Computed values

* Hg5SSe4 (R3m), (11-20) slab, 8.6 Å film: LDA electron affinity 5.0 eV
* Ge2CO2 (I-4m2), ultrathin sheet, 5 layers: r²SCAN+D3(BJ) electron affinity 5.9 eV
* InP, thin film exposing the (110) face, about 8 Å thick, with As for the outermost P: PBE electron affinity 3.9 eV
* ZnMgBrCl3, ultrathin sheet: PBEsol electron affinity 3.3 eV
* diamond cubic Si, (001) slab, 8.2 Å film, hydrogen-capped: r2SCAN electron affinity 3.6 eV
* Hf2Se3S3 (Pm), ultrathin sheet, 1 layer: r²SCAN+D3(BJ) (remark: doubtful) electron affinity 5.5 eV
* Ga2TeSe (P-3m1), ultrathin sheet, 3 layers: PBE+D4 (remark: doubtful) electron affinity 4.0 eV
* wurtzite ZnSe (P6_3mc), (10-10) slab, 6.9 Å film: HSE06@PBE electron affinity 3.4 eV [lab value: ZnSe (F-43m): electron affinity 4.09 eV (300 K)]